DFT results

hybrid DFT (HSE06) predicts that wurtzite gallium arsenide has a calculated minimum direct band gap of 1.283 eV. In experiments on GaAs (zincblende, F-43m), the band gap is 1.4 eV.
DFT (PBEsol) predicts that FrRb<sub>2</sub>TaO<sub>4</sub> (I-42m) (on the lattice of FrK2TaO4) has a calculated minimum direct band gap of 3.590 eV.